coherently strained Mo on Ta(100)
functional: RPBE
remark: the same calculation in r2SCAN+rVV10 missed its lab check on wetting
differential formation energy per atom of monolayer 1, unstrained bulk metal reference (wetting if negative): 0.15 eV
differential formation energy per atom of monolayer 2 (reference: unstrained bulk metal): 0.10 eV
differential formation energy per atom of monolayer 3 (reference: unstrained bulk metal): 0.20 eV
surface energy change Δγ at 1 ML, with the film metal referenced to its bulk: 0.22 J/m^2
E_b per atom at 1 ML vs. free atoms (positive = bound): 5.50 eV
energy cost per atom of placing the first monolayer in the second layer, with the substrate's top layer above it: -0.42 eV

diamond cubic Si (Fd-3m), V_Si-H_i complex, charge 0, Cs symmetry
functional: HSE06 at r2SCAN's lattice
H-Si bond distance at the defect in the 64-site cell with one k-point: 1.493 Å